DFT results

gas-phase reaction GaCl2(hfac) → GaCl2 + hfac, hfac: hexafluoroacetylacetonato | a collision-limit estimate on PBE0-D3(BJ) (remark: not checked against measurements) | log10 of the upper limit to the high-pressure-limit rate constant (s⁻¹) at 200 °C -24.8 | log10 of the upper limit to the high-pressure-limit rate constant (s⁻¹) at 300 °C -16.8 | log10 of the upper limit to the high-pressure-limit rate constant (s⁻¹) at 400 °C -11.1